DFT results

formula, space group, case, theory, remark, result
gas-phase dissociation SiMe2(iPr) → SiMe(iPr) + CH3, -, -, ωB97M-V//ωB97X-D3(BJ), not checked against measurements, dissociation energy at 0 K 2.61 eV
Mo(CH2CHCH2)Cp(CO)2 adsorbed on Mo(111), -, -, detailed balance with unit sticking on optB88-vdW//rev-vdW-DF2, "the same calculation in rev-vdW-DF2 missed its lab check on binding energies; some starts fell apart, so it may be short-lived", "desorption rate constant at 200 °C, log10(k/s⁻¹) -19.5; desorption rate constant at 300 °C, log10(k/s⁻¹) -12.5; desorption rate constant at 400 °C, log10(k/s⁻¹) -7.7"
the gas-phase dissociative ionization e⁻ + CF2I2 → CFI2 + F⁺ + 2 e⁻, -, -, PBE0-D3(BJ)//ωB97X-D3(BJ), -, 0 K thermochemical limit for the reaction 22.01 eV
gaseous Hf(OtBu)4, -, name: tetrakis(tert-butoxo)hafnium, ωB97M-V//ωB97X-D3(BJ), -, O 2p contribution to the orbital from which the electron is removed in vertical ionisation 73 %; C 2p contribution to the orbital from which the electron is removed in vertical ionisation 19 %; RMS radius of the orbital vacated by vertical ionization 2.5 angstrom
V_O near the a-ZrO2/a-Al2O3 interface, -, "within a-ZrO2, 4.2 Å beyond interface 1, first shell of 3 Zr", HSE06 hybrid DFT, one site in one model, "M_tot (spin) for charge state -2 0.00 Bohr magnetons; d(Zr–Zr), shortest across the vacancy in the -2 charge state 3.57 angstrom"
CCCC(ads) on RhAl(110) with Al/Rh termination, -, -, r2SCAN+rVV10//rev-vdW-DF2, the same calculation in rev-vdW-DF2 missed its lab check, formation energy referenced to gas-phase CH4 and H2 8.60 eV
gaseous CoH(chd), -, "name: (1,3-cyclohexadiene)hydridocobalt", PBE0-D3(BJ)//ωB97X-D3(BJ), not checked against measurements, ionisation energy (vertical) 7.49 eV; first adiabatic ionization energy (cation relaxes to a rearranged structure) 6.70 eV; EA (vertical) 0.19 eV
Σ3 (33-1)/(1 1 13)[1-10] ATGB in fcc Cu, -, -, DFT (PBEsol), the same calculation in r2SCAN missed its lab check, GBE (grain boundary energy) 0.594 J m⁻²
"post-reactive complex for Nb(CH3O)5 + Al(CH3)3 → Nb(CH3O)4(CH3) + Al(CH3O)(CH3)2 (ligand exchange, gas phase)", -, in the singlet electronic state, r2SCAN-D4//ωB97X-D3(BJ), not checked against measurements, enthalpy relative to the separated reactants at 298 K -177.9 kJ mol⁻¹
wurtzite GaN with B on 8.33% of the cation sites, -, "(0001) film at -2% biaxial strain, one quasi-random Ga44B4N48 cell", r2SCAN meta-GGA, not checked against measurements, a-axis lattice constant 3.069 angstrom; unit-cell dimension along the c axis 5.154 angstrom
clean α-Al2O3(0001), -, "Cl atom (in Cl3Ge; bonded to Ge; one of 2 alike) of reacted GeCl4 (split into Cl3Ge (on Al and O) and Cl (on Al)), coverage = 0.73/nm2", HSE06 ΔSCF on r2SCAN+rVV10 geometries, not checked against measurements; other products may be lower, Cl 2p3/2 CLS vs. Ge-bonded Cl in gas-phase GeCl4 -1.49 eV
amorphous In-Zn oxide (In:Zn = 1:5), -, "O atom (neighbours Zn at 1.94 Å (which has 4 O), Zn at 1.95 Å (4 O), Zn at 1.97 Å (3 O), Zn at 2.01 Å (3 O); 2.65 Å from the defect) at an O vacancy (charge 0; the missing O was bonded to 4 Zn; nearest metals Zn at 1.5 Å, Zn at 1.8 Å, Zn at 2.0 Å, Zn at 2.4 Å and Zn at 3.2 Å)", HSE06 ΔSCF on r2SCAN geometries, not checked against measurements; a learned potential made the glass, O 1s core-level shift (CLS) from the mean O binding energy in the pristine film 0.12 eV
Al-terminated Al3Ta(110) slab with Cu substituted at one Al site 5.3 Å below the surface, -, -, RPBE on rescaled rev-vdW-DF2 geometries, the same calculation in rev-vdW-DF2 missed its lab check on pure metals, "E_sub (Cu replacing Al, solid Cu and Al as references) 0.47 eV"
bare Pt(111), -, "O atom (in MoO2; bonded to Mo; one of 2 alike) of the adsorbed product of the step MoO2Cl* → MoO2* + Cl* (earlier: MoO2Cl2 dissociates at its bond to Cl), coverage 0.94 per nm²", r2SCAN+rVV10, the program warned about the relaxation's electronic state; the product may have lower forms, bonded O–Mo distance 1.69 angstrom; Δz above the uppermost heavy atom of the adsorbate-free surface 3.2 angstrom
reaction 3 Ir(C2H4)2Cp(g) + 5 SiH4(g) → Ir3Si5(s) + 3 CpH(g) + 6 C2H4(g) + 17/2 H2(g), -, -, rev-vdW-DF2, "this method missed its lab check, putting depositions too far uphill", electronic reaction energy ΔEr -6.05 eV; reaction free energy at 200 °C with each gas at 1 bar -12.33 eV; reaction free energy at 300 °C with each gas at 1 bar -13.54 eV; reaction free energy at 400 °C with each gas at 1 bar -14.77 eV
a 5-atom Sn cluster on α-cristobalite SiO2(101) with 4.9 single silanols per nm², -, unreacted with the surface, rev-vdW-DF2, the same calculation in r2SCAN+rVV10 missed its lab check; the flat form isn't level, energy of the heaped or upright form less the flat-lying form -0.42 eV
SiC, P63mc, "4H structure, (0001)[1-100] shear strain applied, other strain components free to relax", r2SCAN meta-GGA, not checked against measurements, engineering shear strain at peak shear stress 28.9 %
Ru_6 on fully CH3-terminated Si(111) (one CH3 on each top Si atom), -, "most stable structure located, not reacted with the substrate", rev-vdW-DF2, the same calculation in r2SCAN+rVV10 missed its lab check; may include a change of the surface itself; an atom lies within the surface; includes the cost of raising sunken adatoms to the surface, energy per atom to break the cluster up completely into isolated adatoms on the surface -1.09 eV; dissociation energy for loss of one atom as an isolated adatom 0.02 eV
Ag(111) with 0.9 Cl/nm² on the terrace, -, "etch step *Ag + *Cl → AgCl(g) (the Ag is an adatom, and takes Cl from the terrace), A = 1.15 nm² per surface cell", r2SCAN+rVV10, -, ZPE correction to ΔEr to the separated products -0.02 eV
gas-phase DEA channel AsH(OH) + e⁻ → AsH⁻ + OH, -, -, r2SCAN-D4//ωB97X-D3(BJ), not checked against measurements, 0 K thermochemical limit for the reaction 2.18 eV
CH3NHCH2CH2/Ni(111) adsorption system, -, -, rev-vdW-DF2, -, net atoms-in-molecules (AIM) charge of the adsorbate -0.09 e; adsorption-induced work function change at a coverage of one adsorbate per 0.85 nm² -1.22 eV; highest-frequency harmonic mode of the adsorbate 3295 1/cm
N on O's site in a stack of amorphous Ta2O5 between TiN(001) electrodes, -, "2.1 Å from the terminating plane of the electrode at interface 1, local bonding 2 Ta + 1 Ti, density per area 8.6×10¹³ cm⁻²", DFT (PBEsol), one site in one model; the oxide holds a little charge at the Fermi level; only its sign was checked against measurements, change in the barrier to electrons at the gate electrode (positive when the effective work function goes up) 0.02 eV
amorphous SiN:H containing 20 at.% hydrogen (modeled as Si44N62H26), -, "reaction Si-N + NH3 → Si-NH2 + H-N of one molecule with one Si-N bond, in the reaction product formed at one typical 1.71 Å bond, where the attacked Si had 4 N ligands and the departing N bound 3 Si at 111° and 131° to that bond", r2SCAN+rVV10, the glass is a bond-switching model; other bonds change too; the attacked bond doesn't fully break, Si···N separation of the attacked centre and the leaving atom 1.90 angstrom; distance between the attacked Si and the N of the molecule 1.91 angstrom; d(N_molecule–H_transferred) 2.26 angstrom; d(N_leaving–H_transferred) 1.05 angstrom
freestanding ZrO2 thin film with (111) surfaces and 5 cation layers derived from the cubic P-43m structure, -, "in-plane lattice relaxed, with areas as cut, bare, held to its symmetry", r2SCAN+rVV10, not checked against measurements, total energy of the corresponding bulk phase relative to the bulk m-phase (P21/c) 88.4 meV per cation